thallium(I) molybdate (Tl2MoO4) (C2) | DFT-r2SCAN | magnetic moment per atom 0.00 μB per atom
PrVO4 (I41/amd) | DFT-r2SCAN (remark: 4f moments left out) | magnetic moment per atom 0.00 μB per atom
alpha-strontium orthophosphate | DFT-r2SCAN | magnetic moment per atom 0.00 μB per atom
BiSb4Te2 (P-3m1) | r2SCAN+D4 | magnetic moment per atom 0.00 μB per atom